lutetium monosilicide (LuSi) (No. 63), Si-rich by 0.2 at.%; r²SCAN + transition-state theory with r²SCAN vibrations (remark: this method missed its lab check on diffusion in compounds; a lower path may exist); local Arrhenius slope −kB ∂ln D/∂(1/T) at 300 °C for net-transport, non-tracer D of Lu along c: 2.13 eV; base-10 logarithm of the net-transport diffusion coefficient of lutetium along [001], as distinct from its tracer value, in cm²/s at 100 °C: -34.4; base-10 logarithm of the net-transport diffusion coefficient of lutetium along [001], as distinct from its tracer value, in cm²/s at 300 °C: -24.4; base-10 logarithm of the net-transport diffusion coefficient of lutetium along [001], as distinct from its tracer value, in cm²/s at 400 °C: -21.6; pre-exponential factor of the net-transport (non-tracer) diffusion coefficient of Lu along the c axis: 2e-06 cm²/s; activation volume for net-transport (non-tracer) diffusion of Lu along the c axis: 1.18 atomic volumes